Zn2SnSe4 [P-42m] / PET-MAD-S 1.6 (machine-learned potential) / formation energy from the elements -0.7 eV/atom